SnTiS₄ (space group P3̄m1, trigonal) | LDA (remark: doubtful: the gap is so narrow that the bands may be inverted) | m_h* (harmonic average over directions) 0.728 m0
macedonite (lead titanate), uniaxial strain ε = +0.8% along [110] | GGA-PBEsol | m_h* (harmonic average over directions) 0.470 m0 | total energy per atom referenced to zero strain 0.486 meV/atom | uniaxial stress (tension positive) 1.363 GPa